Simulation summary

Zn_4/CH<sub>3</sub>–Si(111) (one CH<sub>3</sub> on each top-layer Si atom), lowest total energy among the structures sampled, no cluster-surface reaction by rev-vdW-DF2 (remark: the same calculation in r2SCAN+rVV10 missed its lab check) → average adatom–adatom binding energy per atom of the cluster, isolated-adatom reference (positive = attractive) 0.15 eV, E<sub>form</sub> per atom (vs. bulk metal) 0.86 eV, binding energy per atom relative to free atoms (positive = bound) 0.24 eV, E_2 + E_2 − E<sub>N</sub> (adsorbed clusters, N the total number of atoms) 0.51 eV
In_6/TaC(100) (clean surface), lowest total energy among the structures sampled, no cluster-surface reaction by RPBE (remark: the same calculation in r2SCAN+rVV10 missed its lab check; a larger cell may hold a lower, longer shape) → average adatom–adatom binding energy per atom of the cluster, isolated-adatom reference (positive = attractive) 0.31 eV, single-atom removal energy, referenced to an isolated adatom on the surface 0.30 eV, binding energy per atom relative to free atoms (positive = bound) 2.01 eV, E_4 + E_2 − E<sub>N</sub> (adsorbed clusters, N the total number of atoms) 0.04 eV, E_3 + E_3 − E<sub>N</sub> (adsorbed clusters, N the total number of atoms) 0.25 eV
Pd_4/ZnO(10-10) (wurtzite, bare surface), lowest total energy among the structures sampled, no cluster-surface reaction by PBEsol (remark: the same calculation in r2SCAN+rVV10 missed its lab check) → average adatom–adatom binding energy per atom of the cluster, isolated-adatom reference (positive = attractive) 0.88 eV, single-atom removal energy, referenced to an isolated adatom on the surface 1.38 eV, E<sub>form</sub> per atom (vs. bulk metal) 1.50 eV, binding energy per atom relative to free atoms (positive = bound) 2.94 eV, E_2 + E_2 − E<sub>N</sub> (adsorbed clusters, N the total number of atoms) 2.24 eV